DFT results

Within sX-LDA, magnesium cadmium indium oxide (MgCdIn4O8) (space group F-43m) (remark: doubtful: it includes the strain energy of another functional's geometry) is found to have an energy of mixing from CdIn2O4 and MgIn2O4 in the Fd-3m structure of 12.86 meV/atom.